Calculated properties

With r²SCAN+rVV10, we obtain for Rh4Pt3Se13 (No. 1) a magnetic moment of 0.00 μB per atom.
Calculations on Nb2Ta2C3As2 (No. 164) with DFT (r2SCAN) yield a magnetic moment of 0.00 μB per atom.
Calculations on Au6CuK (No. 12) with DFT (r2SCAN) yield a magnetic moment of 0.00 μB per atom.
With DFT (r2SCAN), we obtain for Al4Ni2Se (No. 166) (remark: the magnetic order is undecided) a magnetic moment of 0.00 μB per atom.
Calculations on VNb11Si11B (No. 38) with DFT (r2SCAN) yield a magnetic moment of 0.00 μB per atom.
With r²SCAN+rVV10, we obtain for InCuTeS (No. 9) a magnetic moment of 0.00 μB per atom.
With DFT (r2SCAN), we obtain for VAl3O6 (No. 148) (remark: the magnetic order is undecided) a magnetic moment of 0.00 μB per atom.
With DFT (r2SCAN), we obtain for Y3O3(BO3) (Cmc21) a magnetic moment of 0.00 μB per atom.
With r²SCAN+U, we obtain for Co8IO31FS7 (No. 8) a magnetic moment of 0.00 μB per atom.
With hybrid DFT (HSE06), we obtain for Pa2MgO6 (No. 162) a magnetic moment of 0.00 μB per atom.
With DFT (r2SCAN), we obtain for Ta2TiO7 (No. 15) a magnetic moment of 0.00 μB per atom.
Calculations on Y3AsS3 (No. 214) with DFT (r2SCAN) yield a magnetic moment of 0.00 μB per atom.
With r²SCAN+rVV10, we obtain for SrNb2Se4 (P21/m) a magnetic moment of 0.00 μB per atom.
Calculations on BaK2OTe (No. 74) with HSE06+D3 yield a magnetic moment of 0.00 μB per atom.
Calculations on GaZnIO6 (No. 102) with r²SCAN+rVV10 yield a magnetic moment of 0.00 μB per atom.
With DFT (r2SCAN), we obtain for CdCu4Sc (No. 216) a magnetic moment of 0.00 μB per atom.
With DFT (r2SCAN), we obtain for TaKN2 (No. 33) a magnetic moment of 0.00 μB per atom.
Calculations on NaSbO3 (No. 167) with DFT (r2SCAN) yield a magnetic moment of 0.00 μB per atom.
With DFT (r2SCAN), we obtain for Sn3Cu2Mn2 (No. 62) (remark: the magnetic order is undecided) a magnetic moment of 0.48 μB per atom.
With r²SCAN+rVV10, we obtain for ScSbO4 (P21212) a magnetic moment of 0.00 μB per atom.
With DFT (r2SCAN), we obtain for ZnYbLi4 (No. 187) a magnetic moment of 0.00 μB per atom.
With r²SCAN+rVV10, we obtain for Th3GaIn2CsTe3 (No. 71) a magnetic moment of 0.00 μB per atom.
Calculations on alluaudite-type NaCdIn2P3O12 with r²SCAN+rVV10 yield a magnetic moment of 0.00 μB per atom.
Calculations on NiCo2Li (No. 71) with DFT (r2SCAN) yield a magnetic moment of 1.05 μB per atom.